We ran HSE06 on r²SCAN geometries on a Ga atom (bonded to 4 O at 1.80 to 1.94 Å) in amorphous InGaZnO4 of low density (5.24 g/cm³) (defect-free, quenched sample 1) (remark: such values missed their lab check; a learned potential made the glass) and found that its ⁷¹Ga quadrupolar coupling constant C_Q is 19.5 MHz.

When a Ga atom (bonded to 5 O at 1.85 to 2.32 Å) in amorphous In-Ga-Zn oxide (In:Ga:Zn = 2:1:1) (defect-free, quenched sample 1) is calculated with HSE06 on r²SCAN geometries (remark: such values missed their lab check; a learned potential made the glass), the ⁷¹Ga quadrupolar coupling constant C_Q is -18.9 MHz.

When a Ga atom (bonded to 6 O; 3.52 Å from the defect) at interstitial H (charge -1; as H on metal; nearest metals Ga at 1.6 Å, In at 2.5 Å, Ga at 3.0 Å, Ga at 3.2 Å and Ga at 3.5 Å) in a-InGaO (In:Ga = 1:5) is calculated with LAK on r²SCAN geometries (remark: such values missed their lab check; a learned potential made the glass; usually not the lowest form at this charge), the ⁷¹Ga quadrupolar coupling constant C_Q is -12.8 MHz.

We ran HSE06 on r²SCAN geometries on a Ga atom (bonded to 5 O; 3.50 Å from the defect) at an O vacancy (charge +2; the missing O was bonded to 3 Ga; nearest metals Ga at 2.3 Å, Ga at 2.4 Å, Ga at 2.7 Å, Ga at 3.0 Å and Ga at 3.3 Å) in amorphous-phase Ga2O3 (remark: such values missed their lab check; a learned potential made the glass) and found that its ⁷¹Ga quadrupolar coupling constant C_Q is -17.4 MHz.

When a Ga atom (bonded to 5 O; 3.97 Å from the defect) at interstitial H (charge -1; as H on metal; nearest metals Ga at 1.7 Å, Ga at 2.0 Å, Ga at 2.2 Å, Ga at 2.7 Å and Ga at 2.9 Å) in a-GaZnO (Ga:Zn = 5:1) is calculated with HSE06 on r²SCAN geometries (remark: such values missed their lab check; a learned potential made the glass; usually not the lowest form at this charge), the ⁷¹Ga quadrupolar coupling constant C_Q is 20.4 MHz.